MACE-MPA-0 (machine-learned potential) gives Ti6CN5 (space group P2/m) (+3% uniaxial strain along [010]) a strain energy Es of 11.12 meV/atom and a uniaxial stress (+ tensile, − compressive) of 12.18 GPa. Tersoff (force field) gives GeSi2 (space group Cm) (-2% uniaxial strain along [010]) a strain energy Es of 3.731 meV/atom and a uniaxial stress (+ tensile, − compressive) of -2.825 GPa. CHGNet 0.3.0 (machine-learned potential) gives Zr2Fe3Ge (space group P63/mmc) (-3.6% biaxial strain in the (0001) plane, other dimensions held) a strain energy Es of 41.07 meV/atom and a mean biaxial stress (tension positive) of -13.12 GPa. DFT (LDA) gives Ga3AsSb2 (space group I-4m2) (+4.5% biaxial strain in the (001) plane) a strain energy Es of 27.38 meV/atom and a mean biaxial stress (tension positive) of 3.660 GPa. DFT-PBEsol gives La4AgAuCu2Se8 (space group P2) (+3% uniaxial strain along [010], other dimensions held) a strain energy Es of 3.914 meV/atom and a uniaxial stress (+ tensile, − compressive) of 1.793 GPa. EDIP (force field) gives 33R-SiC (-2% uniaxial strain along [1-100]) a strain energy Es of 5.083 meV/atom and a uniaxial stress (+ tensile, − compressive) of -7.851 GPa. DFT-PBE predicts that InScNP (space group P3m1) (+2.25% biaxial strain in the (0001) plane, other dimensions held) has a strain energy Es of 12.37 meV/atom and a mean biaxial stress (tension positive) of 4.362 GPa. PET-OMat-S (machine-learned potential) predicts that NbVO5 (space group Cm) (-1.6% biaxial strain in the (001) plane) has a strain energy Es of 5.997 meV/atom and a mean biaxial stress (tension positive) of -4.215 GPa. GFN1-xTB (tight binding) predicts that Sn3Si5 (space group C2/c) (-3.6% uniaxial strain along [100]) has a strain energy Es of 9.788 meV/atom and a uniaxial stress (+ tensile, − compressive) of -3.410 GPa. GFN1-xTB (tight binding) predicts that In2PAs (space group P-4m2) (+3% biaxial strain in the (001) plane, other dimensions held) has a strain energy Es of 18.29 meV/atom and a mean biaxial stress (tension positive) of 3.352 GPa. PET-OMat-S (machine-learned potential) predicts that In2GaAlN4 (space group Pm) (+2% uniaxial strain along [010]) has a strain energy Es of 3.404 meV/atom and a uniaxial stress (+ tensile, − compressive) of 3.913 GPa. DFT-PBE predicts that cubic SrF2 (space group Fm-3m) (+0.5% biaxial strain in the (110) plane) has a strain energy Es of 0.300 meV/atom and a mean biaxial stress (tension positive) of 0.583 GPa. PET-OMAD-S (machine-learned potential) gives Na4AsBr (space group I4/mmm) (-1% biaxial strain in the (001) plane) a strain energy Es of 0.789 meV/atom and a mean biaxial stress (tension positive) of -0.451 GPa. PET-MAD-S 1.6 (machine-learned potential) predicts that MgCu2TiO4 (space group C2/m) (+3% biaxial strain in the (100) plane, other dimensions held) has a strain energy Es of 16.02 meV/atom and a mean biaxial stress (tension positive) of 7.143 GPa. PET-OMAD-S+D3(BJ) (machine-learned potential) predicts that ordered SrBr1.5I0.5 (space group P-6m2) (+2.25% biaxial strain in the (10-10) plane, other dimensions held) has a strain energy Es of 7.224 meV/atom and a mean biaxial stress (tension positive) of 1.114 GPa. RPBE gives Ga2Al2As3Bi (space group Pm) (+1% uniaxial strain along [100], other dimensions held) a strain energy Es of 0.819 meV/atom and a uniaxial stress (+ tensile, − compressive) of 0.962 GPa.